Computed values

- orthorhombic CuLuO$_{3}$ (Pbcm): r2SCAN+U theoretical least direct gap 1.28 eV
- K3Ta2TcO8F (Cmmm): HSE theoretical least direct gap 2.56 eV